{"formula": "Mn2Pd4SiGe", "sg": "Amm2", "case": "spins alternating (100) planes", "xc": "MS-B86bl", "magnetic moment [μB per atom]": 0.01}
{"formula": "tetragonal RbCoF₃ (rubidium cobalt fluoride)", "sg": "P4/mmm", "xc": "optB86b-vdW", "magnetic moment [μB per atom]": 0.00}
{"formula": "monoclinic RuY₂LiO₆", "sg": "C2/m", "case": "pressurized to 20 GPa", "xc": "HSE", "magnetic moment [μB per atom]": 0.30}
{"formula": "TaTiCo6", "sg": "Pmm2", "xc": "r²SCAN", "remark": "doubtful", "magnetic moment [μB per atom]": 0.88}
{"formula": "Ni3AuC", "sg": "Pm-3m", "case": "on the lattice of Ni3AuO", "xc": "r²SCAN+rVV10", "magnetic moment [μB per atom]": 0.19}
{"formula": "UIn", "sg": "P4/mmm", "xc": "LDA", "remark": "doubtful", "magnetic moment [μB per atom]": 0.70}
{"formula": "cubic ZnFe₄Ti", "sg": "F4̄3m", "case": "(110) plane strained biaxially by -0.8%", "xc": "r²SCAN", "remark": "doubtful", "magnetic moment [μB per atom]": 1.06}
{"formula": "rhombohedral ZrMnO₃", "sg": "R3c", "case": "+1.5% (0001) biaxial strain, out-of-plane dimension fixed", "xc": "r²SCAN", "magnetic moment [μB per atom]": 0.00}
{"formula": "orthorhombic CoMo₅Ti₂", "sg": "Pmmm", "xc": "HSE", "magnetic moment [μB per atom]": 0.15}
{"formula": "trigonal Pd₃NiCo₂", "sg": "P3m1", "case": "using the Co₂NiCu₃ cell parameters", "xc": "TPSS", "magnetic moment [μB per atom]": 0.85}
{"formula": "ZnCoAl4O8", "sg": "F-43m", "xc": "HSE", "magnetic moment [μB per atom]": 0.21}
{"formula": "FeCu2Zn", "sg": "P4/mmm", "xc": "HSE12s", "remark": "doubtful: the run may have ended in a false, metastable or unconverged electronic or spin state", "magnetic moment [μB per atom]": 0.00}
{"formula": "NpH2", "sg": "Fm-3m", "xc": "r²SCAN", "remark": "not the ground state", "magnetic moment [μB per atom]": 1.23}
{"formula": "Hf3VO8", "sg": "P-4m2", "xc": "TPSS", "magnetic moment [μB per atom]": 0.08}
{"formula": "cubic NaUO₃ (sodium uranate(V))", "sg": "Pm3̄m", "xc": "PBEsol+SOC", "magnetic moment [μB per atom]": 0.16}
{"formula": "cubic HoNaRbKF₆", "sg": "F4̄3m", "xc": "GGA-PBEsol", "magnetic moment [μB per atom]": 0.40}